First-principles data

one-shot HSE06 on r2SCAN+rVV10 orbitals and geometries run on freestanding (101)-oriented tetragonal Hf0.5Zr0.5O2 (P42/nmc) thin film with a thickness of 6 cation layers, indexed on a 3.6 × 3.6 × 5.2 Å cell, Hf and Zr in alternate planes, bare, doped with 1 Ce for Hf per 45 Å² cell, dopants in the second cation layer (remark: not checked against measurements) finished: dopant solution energy per Ce atom, fluorite CeO2 consumed and monoclinic HfO2 released = 0.223 eV per Ce